Computed values

r2SCAN meta-GGA gives Ag6Au5In [Immm] an average QTAIM atomic volume of Ag of 16.3 Å^3, an average QTAIM atomic volume of Au of 19.5 Å^3 and an average QTAIM atomic volume of In of 16.8 Å^3. r2SCAN+rVV10 gives SnS [No. 160] an average QTAIM atomic volume of Sn of 22.5 Å^3 and an average QTAIM atomic volume of S of 26.6 Å^3. r2SCAN meta-GGA predicts that Yb2Sn [No. 194] has an average QTAIM atomic volume of Yb of 20.0 Å^3 and an average QTAIM atomic volume of Sn of 43.9 Å^3. r2SCAN meta-GGA gives ScRhIrZn [No. 47] an average QTAIM atomic volume of Sc of 9.1 Å^3, an average QTAIM atomic volume of Rh of 18.2 Å^3, an average QTAIM atomic volume of Ir of 20.6 Å^3 and an average QTAIM atomic volume of Zn of 11.3 Å^3. r2SCAN+rVV10 predicts that NbTeSe [R3m] has an average QTAIM atomic volume of Nb of 15.0 Å^3, an average QTAIM atomic volume of Te of 31.9 Å^3 and an average QTAIM atomic volume of Se of 27.6 Å^3. r2SCAN meta-GGA gives HfCo4Sn6 [No. 121] an average QTAIM atomic volume of Hf of 16.7 Å^3, an average QTAIM atomic volume of Co of 14.2 Å^3 and an average QTAIM atomic volume of Sn of 21.3 Å^3. r2SCAN meta-GGA predicts that V10Si6B [No. 162] has an average QTAIM atomic volume of V of 10.1 Å^3, an average QTAIM atomic volume of Si of 16.5 Å^3 and an average QTAIM atomic volume of B of 11.4 Å^3. r2SCAN meta-GGA predicts that YSc2Cu4Ge4 [No. 71] has an average QTAIM atomic volume of Y of 15.2 Å^3, an average QTAIM atomic volume of Sc of 11.3 Å^3, an average QTAIM atomic volume of Cu of 14.4 Å^3 and an average QTAIM atomic volume of Ge of 21.0 Å^3. r2SCAN+rVV10 predicts that TiNb2Te6 [C2/m] has an average QTAIM atomic volume of Ti of 10.9 Å^3, an average QTAIM atomic volume of Nb of 15.6 Å^3 and an average QTAIM atomic volume of Te of 33.9 Å^3. r2SCAN meta-GGA predicts that TiCr [No. 194] has an average QTAIM atomic volume of Ti of 12.4 Å^3 and an average QTAIM atomic volume of Cr of 17.8 Å^3. r2SCAN+rVV10 gives Sr3Cu [No. 63] an average QTAIM atomic volume of Sr of 36.0 Å^3 and an average QTAIM atomic volume of Cu of 54.4 Å^3. r2SCAN+rVV10 predicts that C13H14AgF3N2O5S [P-1] has an average QTAIM atomic volume of F of 15.3 Å^3. r2SCAN meta-GGA predicts that NbWAl6 [No. 123] has an average QTAIM atomic volume of Nb of 20.8 Å^3, an average QTAIM atomic volume of W of 33.3 Å^3 and an average QTAIM atomic volume of Al of 11.4 Å^3. r2SCAN meta-GGA gives Mg5ZnIn2 [No. 194] an average QTAIM atomic volume of Mg of 9.2 Å^3, an average QTAIM atomic volume of Zn of 36.9 Å^3 and an average QTAIM atomic volume of In of 50.2 Å^3. r2SCAN+rVV10 gives Rb3Ba2PaS6 [No. 12] an average QTAIM atomic volume of Rb of 29.5 Å^3, an average QTAIM atomic volume of Ba of 27.7 Å^3, an average QTAIM atomic volume of Pa of 19.1 Å^3 and an average QTAIM atomic volume of S of 36.3 Å^3. r2SCAN meta-GGA gives BaPo(BO3)2 [No. 148] an average QTAIM atomic volume of Ba of 25.0 Å^3, an average QTAIM atomic volume of B of 1.7 Å^3, an average QTAIM atomic volume of Po of 15.4 Å^3 and an average QTAIM atomic volume of O of 16.5 Å^3. r2SCAN meta-GGA predicts that Ti4Pd5Zn [No. 123] has an average QTAIM atomic volume of Ti of 10.7 Å^3, an average QTAIM atomic volume of Pd of 19.4 Å^3 and an average QTAIM atomic volume of Zn of 11.5 Å^3. r2SCAN meta-GGA gives FeZn [No. 51] an average QTAIM atomic volume of Fe of 12.4 Å^3 and an average QTAIM atomic volume of Zn of 12.8 Å^3. r2SCAN meta-GGA gives NiIr2Zn3 [Cmmm] an average QTAIM atomic volume of Ni of 12.0 Å^3, an average QTAIM atomic volume of Ir of 17.8 Å^3 and an average QTAIM atomic volume of Zn of 10.1 Å^3. r2SCAN+rVV10 gives BaAgAuSb2 [P4/nmm] an average QTAIM atomic volume of Ba of 27.3 Å^3, an average QTAIM atomic volume of Ag of 22.4 Å^3, an average QTAIM atomic volume of Au of 26.4 Å^3 and an average QTAIM atomic volume of Sb of 28.4 Å^3. r2SCAN+rVV10 gives K3Os(SO2)(CN)4·H2O [P-1] an average QTAIM atomic volume of K of 19.8 Å^3, an average QTAIM atomic volume of Os of 13.8 Å^3, an average QTAIM atomic volume of C of 10.2 Å^3, an average QTAIM atomic volume of O of 18.4 Å^3, an average QTAIM atomic volume of N of 21.1 Å^3 and an average QTAIM atomic volume of H of 2.0 Å^3. r2SCAN meta-GGA gives La3TiAs5 [No. 193] an average QTAIM atomic volume of La of 21.3 Å^3, an average QTAIM atomic volume of Ti of 10.4 Å^3 and an average QTAIM atomic volume of As of 27.2 Å^3. r2SCAN meta-GGA gives Rh5PdGa4 [No. 123] an average QTAIM atomic volume of Rh of 16.0 Å^3, an average QTAIM atomic volume of Pd of 15.9 Å^3 and an average QTAIM atomic volume of Ga of 10.5 Å^3. r2SCAN+rVV10 gives CdI [No. 164] an average QTAIM atomic volume of Cd of 28.3 Å^3 and an average QTAIM atomic volume of I of 45.7 Å^3. r2SCAN meta-GGA gives FrHS2O7 [P-1] an average QTAIM atomic volume of Fr of 41.6 Å^3, an average QTAIM atomic volume of H of 1.3 Å^3, an average QTAIM atomic volume of S of 3.9 Å^3 and an average QTAIM atomic volume of O of 17.6 Å^3. r2SCAN+U predicts that RbPb2Co2F11 [No. 44] has an average QTAIM atomic volume of Rb of 27.6 Å^3, an average QTAIM atomic volume of Pb of 20.0 Å^3, an average QTAIM atomic volume of Co of 7.1 Å^3 and an average QTAIM atomic volume of F of 14.4 Å^3. r2SCAN meta-GGA gives CsBrF6 [No. 148] an average QTAIM atomic volume of Cs of 35.7 Å^3, an average QTAIM atomic volume of Br of 9.1 Å^3 and an average QTAIM atomic volume of F of 16.5 Å^3. r2SCAN meta-GGA predicts that ScZr2N3 [No. 164] has an average QTAIM atomic volume of Sc of 8.9 Å^3, an average QTAIM atomic volume of Zr of 11.3 Å^3 and an average QTAIM atomic volume of N of 13.1 Å^3. r2SCAN meta-GGA gives MgIn6Sn2 [P-3m1] an average QTAIM atomic volume of Mg of 10.4 Å^3, an average QTAIM atomic volume of In of 27.5 Å^3 and an average QTAIM atomic volume of Sn of 31.2 Å^3. r2SCAN meta-GGA predicts that TiPd3In [No. 12] has an average QTAIM atomic volume of Ti of 10.2 Å^3, an average QTAIM atomic volume of Pd of 18.0 Å^3 and an average QTAIM atomic volume of In of 16.1 Å^3. r2SCAN meta-GGA gives TaV5Mo2 [No. 139] an average QTAIM atomic volume of Ta of 17.9 Å^3, an average QTAIM atomic volume of V of 12.0 Å^3 and an average QTAIM atomic volume of Mo of 19.0 Å^3. r2SCAN meta-GGA gives Ca5Ag2Si2 [No. 64] an average QTAIM atomic volume of Ca of 15.7 Å^3, an average QTAIM atomic volume of Ag of 42.2 Å^3 and an average QTAIM atomic volume of Si of 38.2 Å^3.